Simulation summary

r²SCAN predicts that CoTi<sub>2</sub>Zr<sub>2</sub> (No. 12) has a bulk modulus of 107 GPa.
r²SCAN gives HfIr<sub>2</sub>LaTa (No. 119) a bulk modulus of 152 GPa.
r²SCAN gives Ga<sub>4</sub>LaY<sub>2</sub> (No. 71) a bulk modulus of 72 GPa.
r²SCAN gives BaY<sub>2</sub>Zn<sub>6</sub> (No. 191) a bulk modulus of 55 GPa.
r²SCAN predicts that Al<sub>6</sub>CaCu (No. 123) has a bulk modulus of 76 GPa.
r²SCAN predicts that Sn<sub>2</sub>TiV<sub>5</sub> (No. 115) has a bulk modulus of 117 GPa.
r²SCAN predicts that Ba2CaAg6 (P6/mmm) has a bulk modulus of 39 GPa.
r²SCAN+rVV10 predicts that Pt<sub>2</sub>SbSr<sub>2</sub> (No. 71) has a bulk modulus of 82 GPa.
r²SCAN predicts that Ti8Co3Ag (P4/mmm) has a bulk modulus of 133 GPa.
r²SCAN predicts that Ba3In2WO9 (Immm) has a bulk modulus of 142 GPa.
r²SCAN+rVV10 predicts that příbramite (CuSbSe2) (Pnma) has a bulk modulus of 49 GPa.
r²SCAN predicts that Ag<sub>4</sub>GaSr<sub>2</sub>Zn<sub>3</sub> (No. 115) has a bulk modulus of 59 GPa.